DFT results

## SrMg2Ag2 (I4/mmm)
DFT (r2SCAN) results
interband imaginary permittivity ε″ at 3 eV: 2.1
interband imaginary permittivity ε″ at 5 eV: 2.7

## LuNi4Cd (F-43m)
DFT (r2SCAN) results
interband imaginary permittivity ε″ at 0.5 eV: 81
interband imaginary permittivity ε″ at 0.75 eV: 72
interband imaginary permittivity ε″ at 1 eV: 39
interband imaginary permittivity ε″ at 1.25 eV: 42
interband imaginary permittivity ε″ at 1.5 eV: 31
interband imaginary permittivity ε″ at 2 eV: 16

## C10H12N2NiO6S2 (P-1)
r2SCAN+rVV10 results
magnetic moment per atom: 0.06 μB/atom

## Cs3Tb2Br9 (R-3c)
r2SCAN+rVV10 results
Bader partial charge averaged over Cs sites: 0.87 e
Bader partial charge averaged over Tb sites: 1.99 e
Bader partial charge averaged over Br sites: -0.73 e